DFT results

bare Mo(110), reaction C4H10O3P* + H2O → BuPO3H2 + OH* at a full inhibitor layer of butylphosphonic acid (bound by BuPO3H2 → PC4H10O3* + ½ H2; 5.9 per nm²), 1.54 nm² cell, gas at 10 Pa by transition-state theory on optB88-vdW//r2SCAN+rVV10 (remark: r2SCAN+rVV10 missed its lab check on layers' densities and losses; a higher saddle may lie on the way) → log10 of the reverse rate constant in s⁻¹ (250 °C) 12.4, log10 of the reaction probability per collision (250 °C) -10.9
OH-terminated amorphous SiO2 (4.1 OH nm⁻²), reaction C2F3O2* + H* → CF3COOH at a full inhibitor layer of CF3COOH (bound by CF3COOH + OH* → C2O2F3* + H2O; 3.4 per nm²), A = 1.45 nm² per cell by transition-state theory on ωB97M-V//r2SCAN+rVV10 (remark: r2SCAN+rVV10 missed its lab check on layers' densities and losses; a lower path may exist; one patch of a glass that a learned potential made; the adsorbed product is no minimum; the products lie above the transition state; the slab has a lower form) → log10 of the reverse rate constant in s⁻¹ (250 °C) 12.2
bare tungsten(110), reaction C4H10O3P* + H2O → BuPO3H2 + OH* at a full inhibitor layer of butylphosphonic acid (bound by BuPO3H2 → PC4H10O3* + ½ H2; 5.4 per nm²), supercell area 1.48 nm², p_gas = 10 Pa by transition-state theory on rev-vdW-DF2//r2SCAN+rVV10 (remark: r2SCAN+rVV10 missed its lab check on layers' densities and losses; other bonds change too) → log10 of the reverse rate constant in s⁻¹ (250 °C) 10.8
OH-terminated amorphous Al2O3 (7.2 OH nm⁻²), reaction C5HF6O2* + H2 → Hhfac + H* at a full inhibitor layer of hexafluoroacetylacetone (enol) (bound by Hhfac + OH* → C5HO2F6* + H2O; 2.7 per nm²), supercell area 1.11 nm², p_gas = 10 Pa by transition-state theory on r2SCAN+rVV10 (remark: this method missed its lab check on layers' densities and losses; one patch of a glass that a learned potential made; the slab has a lower form) → log10 of the reverse rate constant in s⁻¹ (250 °C) 12.6, Arrhenius activation energy of desorption of the gaseous product (250 °C) 0.57 eV, log10 of the prefactor of desorption of the gaseous product in s⁻¹ (250 °C) 17.9, log10 of the rate constant of desorption of the gaseous product in s⁻¹ (250 °C) 12.5, log10 of the reaction probability per collision (250 °C) -20.2
bare TiN(100) surface, reaction HfCl4 → HfCl3* + Cl* at a full inhibitor layer of bis(dimethylamino)dimethylsilane (bound by SiMe2(NMe2)2 → SiC4H12N* + C2H6N*; 1.1 per nm²), supercell area 1.78 nm², p_gas = 10 Pa by transition-state theory on optB88-vdW//r2SCAN+rVV10 (remark: not checked against measurements; includes a rearrangement of the surface; its electronic state is in doubt; other bonds change too; with estimated vibrations) → log10 of the reverse rate constant in s⁻¹ (250 °C) 9.6
bare Cu(111), reaction C6H4N3* + H2 → benzotriazole + H* at a full inhibitor layer of benzotriazole (bound by benzotriazole → C6H4N3* + ½ H2; 4.7 per nm²), 1.48 nm² cell, gas at 10 Pa by transition-state theory on optB88-vdW//r2SCAN+rVV10 (remark: r2SCAN+rVV10 missed its lab check on layers' densities and losses) → log10 of the reverse rate constant in s⁻¹ (250 °C) 5.2, log10 of the reaction probability per collision (250 °C) -8.9
a-Si3N4 with an areal density of 4.3 per nm² for NH2 and 4.3 per nm² for NH, reaction [C4H10N]H* + HfCp(NMe2)3 → [C4H10N]Hf(C5H5)(NMe2)2* + HNMe2 (HfCp(NMe2)3 = (cyclopentadienyl)tris(dimethylamido)hafnium) at a full inhibitor layer of butylamine (bound by BuNH2 → C4H11N*; 1.7 per nm²), supercell area 1.16 nm², p_gas = 10 Pa by transition-state theory on optB88-vdW//r2SCAN+rVV10 (remark: not checked against measurements; a product has no bond to the surface, and might desorb; an unconfirmed saddle; its edge-sharing tetrahedra may be unusually reactive; one patch of a glass that a learned potential made; other bonds change too; the slab has a lower form; with estimated vibrations) → log10 of the reverse rate constant in s⁻¹ (250 °C) 9.6
bare Ru(0001), reaction Ru(dmbd)(CO)3 → Ru(dmbd)(CO)2* + CO* (Ru(dmbd)(CO)3 = tricarbonyl(2,3-dimethylbutadiene)ruthenium) at a full inhibitor layer of butanal (bound by butanal → C4H7O* + ½ H2; 3.8 per nm²), less one molecule per cell,, 1.57 nm² cell, gas at 10 Pa by transition-state theory on optB88-vdW//r2SCAN+rVV10 (remark: not checked against measurements; a higher saddle may lie on the way; an unconfirmed saddle; the inhibitors move aside, over an unknown barrier; the rate leaves out the wait in a deeper state, so may be far too fast; with estimated vibrations) → log10 of the reverse rate constant in s⁻¹ (250 °C) 11.1, log10 of the reaction probability per collision (250 °C) 0.0
OH-terminated amorphous HfO2 (6.7 OH nm⁻²), reaction O-H* + Hf(OtBu)4 → O-Hf(OtBu)3* + tBuOH (Hf(OtBu)4 = tetrakis(tert-butoxo)hafnium) at a full inhibitor layer of trimethoxy(propyl)silane (bound by Si(nPr)(OMe)3 + H* → SiC5H13O2* + CH4O; 2.5 per nm²), less one molecule per cell,, supercell area 1.19 nm², p_gas = 10 Pa by transition-state theory on optB88-vdW//r2SCAN+rVV10 (remark: not checked against measurements; from a constrained structure, not a true saddle; one patch of a glass that a learned potential made; the top may be a constrained point on the way into the layer; with estimated vibrations) → log10 of the reverse rate constant in s⁻¹ (250 °C) 8.8, log10 of the reaction probability per collision (250 °C) -7.8
OH-terminated amorphous TiO2 (4.1 OH nm⁻²), reaction O-H* + RuO4 → O-RuO3(OH)*, supercell area 1.46 nm², p_gas = 10 Pa by transition-state theory on ωB97M-V//r2SCAN+rVV10 (remark: r2SCAN+rVV10 missed its lab check on sticking probabilities; its electronic state is in doubt; one patch of a glass that a learned potential made) → log10 of the reverse rate constant in s⁻¹ (250 °C) 7.8
bare TiSi2(001) in the C54 phase, reaction EtOH → OEt* + H* (by O-H scission; EtOH = ethanol), supercell area 1.57 nm², p_gas = 10 Pa by transition-state theory on optB88-vdW//r2SCAN+rVV10 (remark: r2SCAN+rVV10 missed its lab check on sticking probabilities; other bonds change too; the slab has a lower form) → log10 of the reverse rate constant in s⁻¹ (250 °C) 1.2
Cu2O(100) with 5.6 bridging OH/nm² (model of native copper oxide), reaction Ru(cymene)(chd) → Ru(cymene)* + chd (with one of the surface's OH pulled off it and onto the Ru in the product's settled form; Ru(cymene)(chd) = (1,3-cyclohexadiene)(p-cymene)ruthenium), supercell area 1.43 nm², p_gas = 10 Pa by transition-state theory on HSE06-D3(BJ)//r2SCAN+rVV10 (remark: r2SCAN+rVV10 missed its lab check on sticking probabilities; a higher saddle may lie on the way; a lower path may exist; the saddle may be that of another motion; with estimated vibrations) → log10 of the reverse rate constant in s⁻¹ (250 °C) 3.7, log10 of the reaction probability per collision (250 °C) -19.5